## ScAl in Pm-3m, isolated 0.72 nm thick (110) slab, conduction along [001] at 300 K, 3 atomic planes thick
r2SCAN results
remark: not checked against measurements
ballistic conductance per unit width: 6.28 G₀/nm
ballistic conductance per unit area: 0.680 ×10¹⁵ S/m²
per-area ballistic conductance ratio (G/A)/(G/A)_bulk: 1.79
conductivity normalised by its bulk value at the same constant τ: 1.43